## K2ThI2Br4 [C2/m]
MS-B86bl results
remark: doubtful
hole effective mass (harmonic mean over directions): 0.970 m_e

## H2InIBr4 [P1, #1]
rVV10 results
remark: doubtful
hole effective mass (harmonic mean over directions): 1.165 m_e

## Zn3Se2Te [P3m1]
optPBE-vdW results
hole effective mass (harmonic mean over directions): 0.183 m_e
G_H: 23.45 GPa
E_VRH: 60.70 GPa
stiffness matrix element C11: 85.71 GPa
stiffness matrix element C12: 33.11 GPa

## CsCaAs [P4/nmm, #129]
PBEsol results
remark: doubtful
hole effective mass (harmonic mean over directions): 1.022 m_e

## Cd4BeSe2Te3 [Imm2, #44]
r²SCAN results
hole effective mass (harmonic mean over directions): 0.274 m_e

## ordered RbSe0.75S0.25 [P3m1, #156]
rev-vdW-DF2 results
hole effective mass (harmonic mean over directions): 0.902 m_e

## BaCa2O3 [Immm, #71]
r²SCAN results
hole effective mass (harmonic mean over directions): 0.966 m_e

## MgBeGe2As4 [I-4, #82]
optPBE-vdW results
hole effective mass (harmonic mean over directions): 0.144 m_e

## Tl3NbO4 [Imm2, #44]
GAM results
hole effective mass (harmonic mean over directions): 1.000 m_e

## YScInN3 [P3m1, #156]
LAK results
remark: doubtful
hole effective mass (harmonic mean over directions): 0.454 m_e

## Cd2YPO6 [R-3, #148]
r²SCAN results
hole effective mass (harmonic mean over directions): 3.268 m_e

## Na2AcScSe4 [P2/m, #10]
r²SCAN results
hole effective mass (harmonic mean over directions): 0.520 m_e